[PET-OMAD-S (machine-learned potential)] Ca2MgPd2 [#71], under biaxial strain of +0.8% in the (001) plane: minimum optical phonon frequency ω_min at the Γ point (imaginary modes negative) = 91.55 cm^-1
[DFT (PBEsol)] V3B4 [#71]: minimum optical phonon frequency ω_min at the Γ point (imaginary modes negative) = 253.2 cm^-1
[TASK] Na2CdCl4 [#65]: theoretical E_gap = 6.00 eV
[HSEsol] PtAl5 [#140]: theoretical E_gap = 0.00 eV
[r2SCAN meta-GGA] In3GaN3Sb [#160]: formation energy = 0.02 eV/atom
[PBEsol+D3(BJ)] K2NaH2F [#8]: theoretical E_gap = 3.12 eV
[PET-MAD-S 1.6 (machine-learned potential)] ScPd5Si [#123]: formation energy = -0.80 eV/atom
[HSE06 hybrid DFT] InYAuAg [F-43m]: theoretical E_gap = 0.00 eV